Calculated properties

* hexagonal ZrSe (space group P-6m2, No. 187), at the lattice parameters of ZrTe: r2SCAN (remark: without LO-TO splitting) maximum zone-center phonon frequency (no LO-TO splitting) 169 1/cm
* Sn5C (space group P-6m2): PBEsol (remark: without LO-TO splitting) maximum zone-center phonon frequency (no LO-TO splitting) 512 1/cm
* rhombohedral BaMg2Au (space group R3m, No. 160): PBEsol (remark: without LO-TO splitting) maximum zone-center phonon frequency (no LO-TO splitting) 275 1/cm
* trigonal ordered SnSSe0.5Te0.5 (space group P3m1, No. 156): rVV10 (remark: without LO-TO splitting) maximum zone-center phonon frequency (no LO-TO splitting) 283 1/cm